Calculated properties

ScHfFe4 (#216), -1.5% biaxial strain in the (110) plane; PBEsol; average DOS within approximately ±0.2 eV of the Fermi level 0.840 states/eV per atom; spin polarization near EF 16.62 %; maximum local spin moment 1.615 μB; mean in-plane stress σ∥ (positive = tensile) -4.686 GPa